| crystal | symmetry | system | method | remark | result |
|---|---|---|---|---|---|
| LaCoAs3 | C2/m | on the lattice of LaCoP3 | GGA-PBEsol | - | mean distance to the nearest neighbour 2.389 Å; mean distance from the As site to its first shell of neighbours 2.416 Å |
| In2AlPAs2 | I-4m2, no. 119 | - | PET-OMat-S+D3(BJ) (machine-learned potential) | - | bulk modulus 63 GPa |
| ordered Cd0.375Hg0.375Zn0.25Se | Cmm2, no. 35 | +1.6% biaxial strain in the (001) plane | GGA-PBE | doubtful: so small a gap may close between the k-points | theoretical band gap 0.1 eV |
| PdAu | R-3m | +1.2% biaxial strain in the (10-10) plane | GGA-PBEsol | - | lattice constant a 2.798 Å; lattice constant c 13.88 Å; density 15.86 g/cm³; mean distance to the nearest neighbour 2.798 Å; shortest distance from Pd to its first shell of neighbours 2.798 Å; longest distance from Pd to its first shell of neighbours 2.854 Å |